Computed values

r2SCAN ΔSCF on r2SCAN+rVV10 geometries predicts that a surface O atom (bonded to 4 La; 0.7 Å below the adsorbate-free surface's top heavy atom) beside intact adsorbed acetylacetone (enol) on bare hexagonal La2O3(0001) (coverage 0.83 per nm²) (remark: its lab check passed, but had no case like this; the substrate's O line converged slowly; at best metastable, as a reacted form is lower) has a ΔBE_initial(O 1s) vs. substrate peak of -0.22 eV.

PBEsol ΔSCF on HSE06 geometries gives an O atom (bonded to 2 Si at 1.61 to 1.65 Å with an angle of 142°; 2.7 Å from the defect's centre; 1.0 Å into the amorphous SiO2 from the interface) at an O vacancy with added N (charge 0; spin moment 1 μB; 1.8 Å into the amorphous SiO2 from the interface) in a stack of amorphous SiO2 on amorphous InGaZnO4 (model 2) (remark: atoms' shifts narrowly missed their lab check; one small model of the interface; includes this model's interface dipole) an initial-state O 1s CLS vs. the mean line of the defect-free a-InGaZnO4 interior of -0.11 eV and a final-state contribution to the O 1s core-level shift relative to the mean line inside defect-free amorphous InGaZnO4 of 1.32 eV.

PBEsol ΔSCF on HSE06 geometries predicts that an O atom (bonded to 2 Si at 1.59 to 1.70 Å with an angle of 163°; 2.4 Å from the defect's centre; 0.4 Å into the Si0.75Ge0.25 from the interface) at a Ge vacancy (charge -1; spin moment 1 μB; 2.1 Å into the Si0.75Ge0.25 from the interface) in a stack of SiO2/Si0.75Ge0.25(001) strained to Si (remark: atoms' shifts narrowly missed their lab check; one small model of the interface; the alloy is an ordered stand-in; includes this model's interface dipole) has an initial-state O 1s CLS vs. the mean line of the defect-free a-SiO2 interior of -0.92 eV and a final-state contribution to the O 1s core-level shift relative to the mean line inside defect-free amorphous SiO2 of -1.11 eV.

r2SCAN ΔSCF on r2SCAN+rVV10 geometries gives an O atom (bonded to C; one of 3 alike) of intact adsorbed dicobalt hexacarbonyl tert-butylacetylene on bare, unpassivated (-111) surface of the monoclinic polymorph of ZrO2 (surface concentration Γ = 0.75 nm⁻²) (remark: not checked against measurements; at best metastable, as a reacted form is lower) an initial-state part of the O 1s shift (relative to O bonded to C in gaseous CCTBA) of -0.28 eV.

r2SCAN ΔSCF on r2SCAN+rVV10 geometries gives an O atom (in CH3AlClO3; bonded to H and O; accepting an H bond from O, donating an H bond to Cl) of the adsorbed product of the step O-AlMeCl* + O3 → O-AlCl(CH2-OOOH)* (earlier: AlMe2Cl monomer binds at O-H and loses Me as CH4) on hydroxylated alpha-phase Al2O3 (0001) with 15.3 × 10¹⁴ bridging OH groups per cm² (surface concentration Γ = 0.73 nm⁻²) (remark: not checked against measurements; the product may have lower forms) an initial-state contribution to the O 1s core-level shift relative to O bonded to O in gas-phase O3 of -2.69 eV.

r2SCAN ΔSCF on r2SCAN+rVV10 geometries predicts that an O atom (bonded to C and Si, and to Ta of the surface; O-C 1.44 Å, O-Si 1.70 Å, O-surface Ta 2.23 Å) of intact adsorbed Si(OEt)4 on bare, distorted (100) surface of cubic TaN (surface concentration Γ = 0.65 nm⁻²) (remark: not checked against measurements; the thin slab distorts; the surface is metastable, as it has a lower form; the slab is probably too thin, so it may be 0.4 eV off) has an initial-state part of the O 1s shift (relative to O bonded to C and Si in gaseous Si(OEt)4, after adding the adsorbate-free surface's work function) of 1.82 eV.

PBEsol ΔSCF on HSE06 geometries gives an O atom (bonded to 3 La at 2.26 to 2.56 Å; 2.4 Å from the defect's centre; 5.3 Å into the amorphous La2O3 from the interface) at an O vacancy (charge +1; spin moment 1 μB; 3.5 Å into the amorphous La2O3 from the interface) in a stack of amorphous La2O3/amorphous HfO2 heterostructure (remark: atoms' shifts narrowly missed their lab check; one small model of the interface) an initial-state O 1s CLS vs. the mean line of the defect-free a-La2O3 interior of -0.08 eV and a final-state contribution to the O 1s core-level shift relative to the mean line inside defect-free amorphous La2O3 of -0.19 eV.

r2SCAN ΔSCF on r2SCAN+rVV10 geometries gives a surface O atom (bonded to 2 Hf, and to N of the adsorbate; accepting an H bond from O; 0.2 Å below the adsorbate-free surface's top heavy atom) beside reacted NF3 (split into NO (with O from the slab, on O) and 3 × F (on Hf)) on hydroxylated (001) surface of monoclinic HfO2 with 7.6 bridging OH groups per nm² (surface concentration Γ = 0.95 nm⁻²) (remark: its lab check passed, but had no case like this; other products may be lower) a ΔBE_initial(O 1s) vs. substrate peak of 1.33 eV.

r2SCAN ΔSCF on r2SCAN+rVV10 geometries gives an O atom (in a molecule with no bond to the surface; bonded to C and Hf; O-C 1.39 Å, O-Hf 1.90 Å) of intact adsorbed Hf(OMe)4 on Ru(0001) with 1 ML of H in fcc sites (surface concentration Γ = 0.99 nm⁻²) (remark: not checked against measurements) an initial-state part of the O 1s shift (relative to O bonded to C and Hf in gaseous Hf(OMe)4, after adding the adsorbate-free surface's work function) of 1.08 eV.

r2SCAN ΔSCF on r2SCAN+rVV10 geometries gives an O atom (bonded to N, and to Si of the surface) of intact adsorbed N2O on beta-Si3N4 (0001) (clean surface) (surface concentration Γ = 0.67 nm⁻²) (remark: not checked against measurements; the surface is metastable, as it has a lower form) a ΔBE_initial(O 1s) vs. O bonded to N in N2O(g) of -0.29 eV.

PBEsol ΔSCF on HSE06 geometries predicts that an O atom (bonded to 1 C at 1.45 Å and 1 Si at 1.64 Å with an angle of 124°; 3.1 Å from the defect's centre; 1.1 Å into the amorphous SiO2 from the interface) at interstitial H (charge 0; spin moment 1 μB; 0.1 Å into the 4H-SiC from the interface) in a stack of SiO2/4H-SiC(1-100) interface (remark: atoms' shifts narrowly missed their lab check; one small model of the interface) has an O 1s initial-state shift referenced to the same atom without the defect of 0.07 eV and a final-state (screening) contribution to the O 1s binding energy shift relative to the same atom in the defect-free structure of 0.03 eV.

r2SCAN ΔSCF on r2SCAN+rVV10 geometries gives an O atom (bonded to O, and to As of the surface) of intact adsorbed O3 on GaAs(110) (clean surface) (surface concentration Γ = 0.74 nm⁻²) (remark: not checked against measurements; at best metastable, as a reacted form is lower; a bond of the surface opens) an initial-state contribution to the O 1s core-level shift relative to O bonded to O in gas-phase O3 of -1.09 eV.

r2SCAN ΔSCF on r2SCAN+rVV10 geometries predicts that an O atom (in Cl3HMoO2; bonded to H, O and Mo; donating an H bond to O) of the adsorbed product of the step O-MoCl4* + H2O2 → O-MoCl3(OOH)* + HCl (earlier: MoCl5 binds at O-H and loses Cl as HCl) on silanol-terminated SiO2 (α-cristobalite, (101) face) with 4.9 single ≡Si–OH sites per nm² (surface concentration Γ = 0.61 nm⁻²) (remark: its lab check passed, but had no case like this; the product may have lower forms) has a ΔBE_initial(O 1s) vs. substrate peak of 2.99 eV.

PBEsol ΔSCF on HSE06 geometries predicts that an O atom (bonded to 2 Si at 1.63 to 1.64 Å with an angle of 166°; 2.8 Å from the defect's centre; 2.8 Å into the amorphous SiO2 from the Si/SiO2 interface at the channel's upper face) at interstitial H (charge 0; spin moment 1 μB; 1.3 Å into the amorphous SiO2 from the Si/SiO2 interface at the channel's upper face) in a stack of film of ZrO2 on SiO2-covered Si(001) (remark: atoms' shifts narrowly missed their lab check; one small model of the interface) has an initial-state effect on the O 1s core-level shift relative to the mean O 1s line of pristine amorphous SiO2 on the channel's upper face of 0.09 eV and an O 1s shift, final-state (screening) part, relative to the mean line inside the defect-free amorphous SiO2 on the upper face of the channel of -0.13 eV.